Compound & Space group & System & Theory & Remark & Result \\
\hline
interstitial chlorine in amorphous Ga$_2$O$_3$ & - & three-coordinate chloride site when q = -1, r(Ga–Cl) = 2.36, 2.46 and 2.59 Å, E$_C$ − E$_F$ = 0, ½Cl$_2$ reference state & HISS & a learned potential made the glass; not checked against measurements; one site in one model & formation energy in charge state -1 -1.89 eV \\
rhombohedral InGaZnO$_4$ (R3m) with F substituting for 2.78% of the O (1.4×10²¹ dopants per cm³) & - & crystal with Ga and Zn in separate layers, periodic array of neutral dopants, site beside 1 Ga and 3 Zn, at the undoped r2SCAN lattice, site symmetry m, no spin-orbit coupling & HSE06 on r2SCAN geometries & this method missed its lab check; another form is close in energy, and other methods may prefer it & band-filling shift of the absorption edge for as many electrons in the rigid bands of the dopant-free host 1.341 eV; rigid-band electron optical effective mass of the undoped host at equal carrier density 0.455 mₑ; ħω_p (unscreened, undoped host in the RBA, equal electron density) 2.03 eV \\
an adlayer of atomic I on Mo/Si-terminated tetragonal MoSi2(110) & - & 1.25 nm² cell & rev-vdW-DF2 & not checked against measurements; the surface itself rearranges & average formation energy per adsorbate at a coverage of 8.0 nm⁻², relative to gas-phase I2 -1.25 eV \\
amorphous In-Ga-Zn-O (In:Ga:Zn = 4:1:1) & - & O atom (bonded to 2 Ga and 1 Zn; 3.52 Å from the defect) at interstitial H (charge +1; as a hydroxyl; nearest metals In at 2.7 Å, In at 2.8 Å, In at 2.9 Å, In at 3.0 Å and In at 3.1 Å) & r²SCAN & such values missed their lab check; a learned potential made the glass; includes a lasting rearrangement of the glass & ¹⁷O NMR quadrupolar coupling parameter C_Q 5.37 MHz; electric field gradient asymmetry parameter 0.28 \\
amorphous SiO2 with 4.1 OH per nm² & - & band of the antisymmetric C-H stretch of CH3 bonded to Si (6 modes per cell) at the reacting site after the step O-H* + SiMe3(OEt) → O-SiMe3* + EtOH, 1.5 nm² cell & rev-vdW-DF2 & such values missed their lab check in r2SCAN+rVV10; one small patch, and a learned potential made the glass; the product may have lower forms & ω$_{harm}$ (intensity-weighted mean) 3016 cm^-1 \\
dissociative attachment process e + CrH$_2$ → H⁻ + CrH in the gas phase & - & - & PBE0-D3(BJ)//ωB97X-D3(BJ) & not checked against measurements & thermochemical threshold at 0 K 1.37 eV \\
Zn-doped wurtzite GaN with 18.8% cation substitution and compensating N vacancies on 6.25% of N sites & - & zero pressure, one Ga$_{39}$Zn$_9$N$_{45}$ SQS, single-domain state & HSE06 & not checked against measurements & stiffness matrix element C11 294 GPa; stiffness matrix element C12 114 GPa; stiffness matrix element C13 90 GPa; stiffness matrix element C33 314 GPa; stiffness matrix element C44 77 GPa \\
amorphous Si3N4 with 4.3 NH2 and 4.3 NH per nm² & - & reaction N-H* + AlHMe2 → N-AlHMe* + CH4 (AlHMe2 = hydridodimethylaluminium), 1.16 nm² cell, gas at 10 Pa & transition-state theory on HSE06-D3(BJ)//r2SCAN+rVV10 & r2SCAN+rVV10 missed its lab check on sticking probabilities; a higher saddle may lie on the way; its edge-sharing tetrahedra may be unusually reactive; one patch of a glass that a learned potential made; the slab has a lower form; with estimated vibrations & log10 of the site-normalized net reaction rate in s⁻¹ at 150 °C, with competing channels neglected -0.7; log10 of the site-normalized net reaction rate in s⁻¹ at 250 °C, with competing channels neglected 1.9; log10 of the site-normalized net reaction rate in s⁻¹ at 350 °C, with competing channels neglected 3.5; log10 of the site-normalized net reaction rate in s⁻¹ at 450 °C, with competing channels neglected 3.5 \\
La$_2$O$_3$ bulk phase & P-3m1 & etch reaction 1/2 La2O3(s) + 3 Hhfac(g) → La(hfac)3(g) + 1.5 H2O(g) & RPBE//r2SCAN+rVV10 & only r2SCAN+rVV10 has a lab check's verdict & total reaction energy per atom removed -1.42 eV \\
2H-MoSe2 & P63/mmc & interstitial N, with the pure elements as reservoirs & HSE06 & a lower state may be missing; not checked against measurements & E$_{form}$ (E$_F$ at midgap) 3.03 eV; stable charge state q at midgap E$_F$ -1 e; formation energy at the VBM for charge state 0 3.05 eV; formation energy at the VBM for charge state -1 3.74 eV \\
the gas-phase reaction MoOBr3 → MoOBr2 + Br & - & - & r2SCAN+rVV10//PBE0-D3(BJ) & not checked against measurements & molar reaction enthalpy at 298 K 296.0 kJ/mol \\
gaseous VS & - & name: vanadium monosulfide & binary-encounter-Bethe (BEB) theory on Hartree-Fock orbitals with an ωB97M-V threshold & not checked against measurements; its ionization threshold is unsure; Hartree-Fock's electronic state may differ from DFT's & electron-impact total ionization cross section (TICS) at 8 eV 0.0885 Å²; electron-impact total ionization cross section (TICS) at 10 eV 0.900 Å²; electron-impact total ionization cross section (TICS) at 12 eV 2.16 Å²; electron-impact total ionization cross section (TICS) at 15 eV 3.85 Å²; electron-impact total ionization cross section (TICS) at 20 eV 5.85 Å²; electron-impact total ionization cross section (TICS) at 30 eV 7.89 Å² \\
amorphous Al2O3 with 7.2 OH per nm² & - & reaction SiMe3(NEt2) → SiMe3* + NEt2* (SiMe3(NEt2) = (diethylamino)trimethylsilane), 1.11 nm² cell & rev-vdW-DF2//r2SCAN+rVV10 & r2SCAN+rVV10 missed its lab check on barriers; one patch of a glass that a learned potential made; the slab has a lower form & activation energy from the adsorbed state 1.59 eV; transition-state energy relative to the separated reactants 0.59 eV \\
pair of neutral Co and Cs atoms in vacuum & - & lowest-energy electronic solution found, classical scattering integral over the repulsive part of the pair potential, energy as E$_{CM}$ & scalar-relativistic PBE0 & not checked against measurements & elastic momentum-transfer cross section Q$_m$ at 100 eV 4.24 Å²; elastic momentum-transfer cross section Q$_m$ at 300 eV 2.74 Å²; elastic momentum-transfer cross section Q$_m$ at 1000 eV 1.54 Å²; elastic momentum-transfer cross section Q$_m$ at 3000 eV 0.814 Å² \\
bare ruthenium(0001) & - & reaction [C4H9S]* + Ru(tmm)(CO)3 → [C4H9S]Ru(tmm)(CO)2* + CO (Ru(tmm)(CO)3 = tricarbonyl(trimethylenemethane)ruthenium) at a full inhibitor layer of butanethiol (bound by BuSH → C4H9S* + ½ H2; 5.7 per nm²), less one molecule per cell,, 1.57 nm² supercell, gas pressure 10 Pa & transition-state theory on rev-vdW-DF2//r2SCAN+rVV10 & not checked against measurements; from a constrained structure, not a true saddle; the true top may be higher; with estimated vibrations & log10 of the forward rate constant from the adsorbed state (s⁻¹) at 250 °C -5.2 \\
single Ru adatom at a close-packed step on the W(110) surface & - & - & RPBE & the same calculation in r2SCAN+rVV10 missed its lab check on barriers & upper-terrace diffusion barrier (hopping) 0.892 eV; E$_a$ for hopping along the step foot 0.650 eV; interlayer hopping barrier E$_a$, upper step edge → lower terrace 1.402 eV; ΔE$_{ES}$ for the hopping mechanism, E$_{TS}$(descent) − E$_{TS}$(terrace) 0.822 eV; exchange barrier for interlayer transport down the step, measured from the upper-edge site 1.545 eV; additional step-edge barrier for exchange descent, taken as descent saddle energy minus terrace saddle energy 0.965 eV \\